Calculated properties

With RPBE//r2SCAN+rVV10, we obtain for the reaction O-H* + Sb(NMe2)3 → O-Sb(NMe2)2* + HNMe2 (first ligand exchange) on α-cristobalite SiO2(101) with 4.9 single silanols per nm² (1.63 nm² cell) (remark: r2SCAN+rVV10 missed its lab check on barriers; a barrierless path may exist) an energy barrier measured from the adsorbed state of -0.18 eV, an apparent activation energy (TS relative to the separated reactants) of -0.05 eV, a barrier of the reverse reaction, largest rise from a local minimum to a saddle point of -0.21 eV and an energetic span δE, max(E_j − E_i) with state j after state i, desorption included of 0.22 eV.

Calculations on the etch step (*Ge)GeF3 + HF(g) + HF(g) → *GeH + GeF4(g) + HF(g) (HF breaking the last Ge-Ge back bond, with a second HF as the proton's relay; once the site has reacted with 2 HF) on (111) surface of germanium with every outermost atom terminated by a single hydrogen atom (1.25 nm² supercell) with rev-vdW-DF2//r2SCAN+rVV10 (remark: r2SCAN+rVV10 missed its lab check on barriers; other bonds change too) yield an activation energy E_a with respect to the adsorbed reactant state of 2.02 eV and an E(TS) − E(separated reactants) of 1.20 eV.